Simulation summary

HfTiNbSn in P4mm, no. 99, (110)-oriented surface, 12.3 Å thick film; PET-OMat-S (machine-learned potential); E_surf 1.48 J/m²
Pd3Ni, (0001) film, about 9 Å thick, with Pt for the outermost Pd; DFT-PBEsol; nearest-neighbor distance averaged over all atoms 2.652 Å; thickness d from the bottommost to the topmost atom 6.628 Å; nearest-neighbor distance between a substituted site and the rest of the film 2.653 Å
TbGa2 in P6/mmm, no. 191, (11-20)-oriented surface, 4.2 Å thick film; optPBE-vdW; electron work function 4.14 eV
palmierite-type K2PbMo2O8; PET-MAD-S 1.6 (machine-learned potential); mean atomic volume 16.6 Å³/atom
K2UO4 in I4/mmm, (001) surface, 13.2 Å film; HSEsol; calculated energy band gap 3.99 eV
HfAuIn in Cmcm, no. 63, (001)-oriented surface, 6.8 Å thick film; DFT-PBEsol; electron work function 3.85 eV
Pd3Ag5 in Cmmm, neutral Pd vacancy (next to 10 Ag and 2 Pd), 32-atom cell, Ag-rich; DFT-r2SCAN; E_form 0.82 eV
LaScO3 in P21/m, no. 11, (001)-oriented surface, 6.4 Å thick film; HISS+SOC; E_vac − E_VBM 6.68 eV
Co5Pt2 in C2/m, no. 12, (001)-oriented surface, 17.1 Å thick film; DFT-HSE06; calculated energy band gap 0.00 eV
InGa6P3As4 in P1, no. 1, Va(As)^{0} (site 1 of 4), 28 atoms per supercell, pure elements as reference; DFT-HSE06 (remark: doubtful: it includes the strain energy of another functional's geometry); E_form 3.81 eV
Mo2SSe2Te, Va(Mo)^{0} (next to 2 S, 2 Se and 2 Te) in a sheet, 36 atoms per supercell, pure elements as reference; DFT-PBEsol; E_form 5.44 eV
Sc3Pd7 in P-1, no. 2, Cd(Pd) (site 4 of 4), substituted fraction x = 1/21; BLYP (remark: doubtful: it includes the strain energy of another functional's geometry); energy of substitution 0.70 eV
Co4NiCu in R3, no. 146, Al(Co) (next to 6 Co, 3 Cu and 3 Ni), substituted fraction x = 1/16; DFT-r2SCAN; density of states within about 0.4 eV of the Fermi energy 0.797 states/eV per atom; spin polarisation near the Fermi level -64.40 %; maximum atom-resolved spin moment 1.942 Bohr magnetons
MgZn2S3 in I-4m2, no. 119, (100)-oriented surface, 5.8 Å thick film; HSE06@PBE; calculated energy band gap 3.64 eV
La3Pd2Sn4 in C2/m, no. 12, Sr(La) (8-fold site), substituted fraction x = 1/12; DFT-r2SCAN; a 11.70 Å; cell length b 4.716 Å; lattice parameter c 9.043 Å; ⟨d⟩ from the doped site to its 8 NNs 3.483 Å; relative change in volume per atom 0.438 %
Ni3Sn-type MoRh3; DFT-PBEsol; calculated energy band gap 0.00 eV